Calculated properties

* interstitial H near the interface of SiO2 on Si0.75Ge0.25(110) strained to Si, 0.6 Å into the Si0.75Ge0.25 from interface 2, bonded to 2 Si at charge +1, bonded to 1 Si at charge -1: r²SCAN (remark: one site in one model; a metastable level in HSE06; the same calculation in HSE06 missed its lab check) defect transition level (+1/0) above EV of Si0.75Ge0.25 0.32 eV, defect transition level (0/-1) above EV of Si0.75Ge0.25 0.07 eV